DFT results

Task: estimate the HISS result for V_O near the a-Al$_{2}$O$_{3}$/1L-WSe$_{2}$ interface (in a-Al$_{2}$O$_{3}$, 4.9 Å from interface 2, site bonded to 3 Al, E$_{F}$ at the monolayer WSe$_{2}$ VBM, referenced to molecular O$_{2}$) (remark: one site in one model; not converged with the cell's size; a lower structure may be missing; not checked against measurements).
Answer: formation energy of the defect with charge q = +2 3.07 eV

Task: estimate the optB88-vdW//rev-vdW-DF2 result for SiH$_{3}$SiH$_{2}$SiH$_{2}$ on Si-terminated NbSi$_{2}$(10$\bar{1}$2) with 16.9 Nb atoms per nm² preadsorbed (cell cross-section 1.53 nm^2) (remark: the same calculation in rev-vdW-DF2 missed its lab check on clean surfaces; the surface itself rearranges; the layer rearranges into a lower form than its reference; an adsorbed state may be short-lived; the layer is metastable).
Answer: ΔE$_{f}$ [SiH$_{4}$(g)/H$_{2}$(g) reference] -3.77 eV

Task: estimate the HSE06 result for interstitial hydrogen near the Si(001)/SiO$_{2}$ interface (model 2) (1.4 Å inside the Si at interface 1, bonds to 2 Si in the +1 charge state and to 1 Si in the -1 charge state, Fermi level at Si VBM, against molecular H$_{2}$) (remark: one site in one model; includes a wider rearrangement of the stack; not checked against measurements).
Answer: formation energy of the defect with charge q = 0 0.70 eV and formation energy of the defect with charge q = -1 1.61 eV

Task: estimate the HISS result for interstitial H near the Ge(110)/GeO$_{2}$ interface (4.8 Å into the amorphous GeO2 from interface 2, bonded to 1 O at charge +1, bonded to 1 O at charge -1, Fermi level at the VBM of Ge, against H2 molecules) (remark: one site in one model; its depth differs with its charge; not checked against measurements).
Answer: formation energy of the defect with charge q = +1 -0.22 eV

Q: What does optB88-vdW//rev-vdW-DF2 give for adsorbed SiH$_{3}$SiH$_{2}$ on Me-amd-precovered (3.1 nm⁻²) Ru(0001) (1.59 nm² cell, Me-amd: N,N'-dimethylacetamidinate) (remark: the same calculation in rev-vdW-DF2 missed its lab check on clean surfaces; an adsorbate has partly split)?
A: The ΔE$_{f}$ [SiH$_{4}$(g)/H$_{2}$(g) reference] is -2.69 eV.

Q: What does r2SCAN+rVV10//rev-vdW-DF2 give for incoming O atom adsorbed on Mo(110) with 1.8 CH$_{2}$CHCHCH$_{2}$ per nm² already on the surface (cell cross-section 1.12 nm^2) (remark: the same calculation in rev-vdW-DF2 missed its lab check on clean surfaces; the layer has a lower arrangement that the search missed)?
A: The ΔE$_{f}$ [H$_{2}$O(g)/H$_{2}$(g) reference] is -2.08 eV and the change in adsorption energy relative to the clean surface (positive = weaker binding) is -0.16 eV.

Task: estimate the r2SCAN+rVV10 result for V_O near the a-HfO$_{2}$/1L-WSe$_{2}$ interface (in a-HfO$_{2}$, 6.3 Å from interface 1, site bonded to 3 Hf, E$_{F}$ at the monolayer WSe$_{2}$ VBM, referenced to molecular O$_{2}$) (remark: one site in one model; a nearby site is lower; a lower state of another sort isn't counted; includes a wider rearrangement of the stack; not converged with the cell's size; a lower structure may be missing; not checked against measurements).
Answer: formation energy of the defect with charge q = +2 3.16 eV

Task: estimate the r2SCAN+rVV10//rev-vdW-DF2 result for COOH adsorbed on PF$_{3}$-precovered Rh(111) with 3.0 PF$_{3}$ per nm² (cell cross-section 1.01 nm^2) (remark: the same calculation in rev-vdW-DF2 missed its lab check on clean surfaces; the slab's lower magnetic state isn't used).
Answer: formation energy relative to H$_{2}$O(g), CH$_{4}$(g) and H$_{2}$(g) 1.14 eV and change in adsorption energy relative to the clean surface (positive = weaker binding) -0.07 eV

Q: What does r2SCAN+rVV10//rev-vdW-DF2 give for CH$_{2}$C(O)CHCCH on the Al-precovered (11.7 atoms nm⁻²), Al/Ir-terminated IrAl(110) surface (cell cross-section 1.02 nm^2) (remark: the same calculation in rev-vdW-DF2 missed its lab check on clean surfaces; the surface itself rearranges)?
A: The formation energy relative to CH$_{4}$(g), H$_{2}$O(g) and H$_{2}$(g) is 4.90 eV and the change in adsorption energy relative to the clean surface (positive = weaker binding) is -0.65 eV.

Q: What does r2SCAN+rVV10//rev-vdW-DF2 give for Hf(N(CH3)2)4(NH2) adsorbed on Hf/N-terminated HfN(100) (remark: the same calculation in rev-vdW-DF2 missed its lab check)?
A: The E$_{f}$ (vs. Hf(s), CH$_{4}$(g), NH$_{3}$(g), H$_{2}$(g)) is 0.72 eV.

Q: What does RPBE//rev-vdW-DF2 give for atomic oxygen bound to Ir(111) in the presence of 1.2 preadsorbed Cp ligands per nm² (cell cross-section 1.61 nm^2) (remark: the same calculation in rev-vdW-DF2 missed its lab check on clean surfaces)?
A: The ΔE$_{f}$ [H$_{2}$O(g)/H$_{2}$(g) reference] is 0.89 eV.

Task: estimate the r2SCAN+rVV10//rev-vdW-DF2 result for SiCl adsorbed on Ni-terminated δ-Ni2Si(100) (axes b < a < c) precovered with 15.3 Si per nm² (1.05 nm² cell) (remark: the same calculation in rev-vdW-DF2 missed its lab check on clean surfaces; the surface itself rearranges).
Answer: formation energy relative to SiH$_{4}$(g), HCl(g) and H$_{2}$(g) -1.00 eV and change in adsorption energy relative to the clean surface (positive = weaker binding) 0.71 eV